Cs2CdPbBr6 (P4/mmm), +3% biaxial strain in the (100) plane by DFT-LDA → energy relative to the unstrained cell 13.25 meV/atom, mean in-plane stress, positive in tension 1.847 GPa
RuNiAl2 (P4/mmm), -0.8% uniaxial strain along [001] by PET-OMat-S (machine-learned potential) → energy relative to the unstrained cell 0.559 meV/atom, uniaxial stress, positive in tension -1.833 GPa
Ni6WTa (P-6m2), (0001)-plane biaxial strain: -0.8% by PET-OMat-S (machine-learned potential) → volume 11.9 Å³ per atom
GaInRb2Se4 (I-42m) by DFT (PBEsol) → shear modulus (Hill average) 13.04 GPa, Young's modulus (Hill average) 32.92 GPa, elastic constant C11 39.79 GPa, elastic constant C12 11.50 GPa, elastic constant C13 8.81 GPa
Ba3Ag2 (R-3), -1% uniaxial strain along [11-20] by PW91 → density of states within about 0.4 eV of the Fermi level 0.842 states/eV per atom
8H-carborundum by DFT (PBE) → hole mass (harmonic mean over directions) 0.617 m_e [measured: SiC (6H, P63mc): hole mass 1 m_e (p-type, Hall measurements)]
Ga2In2SSe3 (P3m1), -3% [11-20] uniaxial strain by GW (G0W0 from PBEsol) → calculated smallest direct gap 1.358 eV
Zn2Hg3MgTe6 (P3m1) by BLYP → calculated band gap 0.00 eV
paraelectric lithium metaniobate by RPBE → calculated band gap 2.50 eV [measured: LiNbO3 (R3c): optical gap 3.72 eV (single crystal, nominally pure, congruent composition (Li-deficient), optical transmission edge)]
TiAl2SrO6 (P4/mmm) by MACE-MPA-0 (machine-learned potential) (remark: without LO-TO splitting) → highest zone-center phonon frequency 875 cm⁻¹
Zn3MgO4 (Pmm2), -3% equibiaxial strain in (001), other strain components zero by PET-OMat-S (machine-learned potential) (remark: without LO-TO splitting) → highest zone-center phonon frequency 583 cm⁻¹
Cu3In2YO6 (C2/m), +2.4% [001] uniaxial strain by PET-OMAD-S (machine-learned potential) → energy relative to the unstrained cell 2.972 meV/atom, uniaxial stress, positive in tension 3.019 GPa